DFT results

hexagonal La₂O₃, vacancy–Hf defect pair (V_La–Hf_La), charge -3, spin 1/2, about C1 symmetry, nucleus: La with 7 O at 2.33 to 2.75 Å, 6.8 Å from the atom with the most spin by r2SCAN on HSE06 geometries (remark: not fully relaxed; probably depends on the cell's size; the isotropic part lacks core polarization) -> ¹³⁹La Fermi contact hyperfine coupling 13.8 MHz, b(¹³⁹La) (A∥ = a_iso + 2b) -0.32 MHz